Calculated properties

## Ca2Pd3As3 in Immm
r2SCAN results
volume: 19.8 Å³ per atom

## NpPuCl5 in P2_1/m
r2SCAN+rVV10 results
volume: 26.4 Å³ per atom

## Fr6I2Br3 in C2/m
r2SCAN+rVV10 results
volume: 58.9 Å³ per atom

## Hf2Co2Ir2InGa in P-4m2
r2SCAN results
volume: 15.6 Å³ per atom

## RbCuAuCl6 in P1
r2SCAN+U+rVV10 results
volume: 27.3 Å³ per atom

## CrNp2S6 in P2_1/c
r2SCAN results
volume: 20.2 Å³ per atom

## La10Bi3Sb3 in P-62m
r2SCAN+rVV10 results
volume: 33.4 Å³ per atom

## Mg2ZnMnO4 in I-42m
r2SCAN+U results
volume: 12.2 Å³ per atom

## MnScAlS4 in Imma
r2SCAN results
volume: 19.9 Å³ per atom

## BaSrCu4 in Immm
r2SCAN results
volume: 23.3 Å³ per atom

## Mn5Pd10In4Sb in R-3m
r2SCAN results
volume: 16.3 Å³ per atom

## Na3Pu2SbSe6 in C2/m
r2SCAN+rVV10 results
volume: 26.1 Å³ per atom

## LaAg2Al in Pnma
r2SCAN results
volume: 22.3 Å³ per atom

## TaNb3C2As2 in P3m1
r2SCAN results
volume: 14.3 Å³ per atom

## La5Zn2Sb in I4/mcm
r2SCAN results
volume: 30.8 Å³ per atom

## V2Mo5 in C2/m
r2SCAN results
volume: 14.9 Å³ per atom

## EuInGe2O7 in C2
r2SCAN results
volume: 13.7 Å³ per atom

## TlPu2Cl6 in C2/m
r2SCAN+U results
volume: 34.6 Å³ per atom

## C14H8Cu2N14 in P2_1/c
r2SCAN+rVV10 results
volume: 12.3 Å³ per atom

## BaSr2OsO6(O2) in P2/m
r2SCAN results
volume: 13.8 Å³ per atom

## Li2PbPuSe4 in P2/m
r2SCAN results
volume: 24.6 Å³ per atom

## Mg5PtAu6 in Immm
r2SCAN results
volume: 17.1 Å³ per atom

## Ag2AuSiTe4 in I-42m
r2SCAN+rVV10 results
volume: 29.6 Å³ per atom

## Cu4TeSeS2 in I-4
r2SCAN results
volume: 19.6 Å³ per atom